HSE06-D3(BJ)//r2SCAN+rVV10 predicts that the etch step (*O)3Si(NH2) + HF(g) + HF(g) → (*O)2SiF(NH2) + *OH + HF(g) (HF breaking the Si-O back bond, with a second HF as the proton's relay) on α-cristobalite SiO₂(101) surface with 4.9 NH₂ groups per nm² (1.63 nm² surface cell) (remark: not checked against measurements; the surface is metastable, as it has a lower form) has a combined adsorption energy E_ads of both molecules in the pre-reaction complex (negative if favourable) of -1.40 eV, a net energy change from isolated reactants to isolated products of 0.46 eV, an energy of the separated products relative to the separated reactants for the best site found of -0.43 eV and a reaction energy ΔEr (free reactants to adsorbed products, desorption excluded) of -0.13 eV.
r2SCAN+rVV10 predicts that the etch step (*N)2(*NH)SiF + HF(g) + NH3(g) → (*N)(*NH)SiF2 + *NH + NH3(g) (HF breaking the Si-N back bond (to *N), with NH3 as the proton's relay) on a-Si₃N₄ (4.3 F nm⁻², 4.3 NH nm⁻²) (attack on the 1.84 Å bond of the Si with pre-reaction bonds to F (1.59 Å) and N (1.69, 1.80, 1.84 Å), in a cell of 1.16 nm²) (remark: not checked against measurements; one patch of a glass that a learned potential made; one site of one small amorphous model; the surface is metastable, as it has a lower form) has a combined adsorption energy E_ads of both molecules in the pre-reaction complex (negative if favourable) of -1.46 eV.